| crystal | space group | system | functional | result |
|---|---|---|---|---|
| Hf3ZrFe4 | P4/mmm | - | DFT (PBEsol) | volume 15 A^3/atom |
| V3WSi2C6 | P3m1 | P3m1 order with 8% unlike pairs | MACE-MPA-0 (machine-learned potential) | volume 11 A^3/atom |
| Cd4SnSiO8 | P3m1 | - | BLYP+D3 | volume 15 A^3/atom |
| rhombohedral Bi2 Se6 Sr3 | R-3m | uniaxial ε_[1-100] = +2.4%, ε⊥ = 0 | rev-vdW-DF2 | conduction-band effective mass 0.23 m0 |